DFT results

Compound  Space group  Functional  Result
Li4ZnGa  Cmcm  DFT (r2SCAN)  average volume per atom 15.0 Å3/atom
Nb2 O6 Ta1  P21/c  hybrid DFT (HSE06)  calculated energy band gap 1.07 eV